Simulation summary

HSEsol gives the (112̄0) surface plane of AlInO₄Zn (R3m) (6.6 Å thick film) an IP of 7.28 eV.

optB86b-vdW gives the (100) surface of cotunnite (PbCl2) (Pnma) (7.5 Å film) an IP of 5.81 eV.

r²SCAN+D3(BJ)-ATM predicts that a sheet of YLuCl6 (C2) (3 layers) has an IP of 8.54 eV.

LDA predicts that a 2D sheet of MgO₆Sn₅ (Pm) (number of layers: 1) (remark: doubtful) has an IP of 5.23 eV.

PBE predicts that the (112̄0) surface plane of AlAsGaN (R3m) (3.5 Å thick film) has an IP of 5.43 eV.

PBEsol gives the (1 0 0) surface plane of AlAs₃GaIn (Imm2) (4.1 Å thick film) an IP of 5.18 eV.

PBEsol gives the (112̄0) surface plane of AlMg₄Sb (R3̄m) (4.7 Å thick film) an IP of 3.69 eV.

HSE06@PBE gives the (100) surface of Ga4AlAs5 (I-4) (18.0 Å film) an IP of 5.32 eV.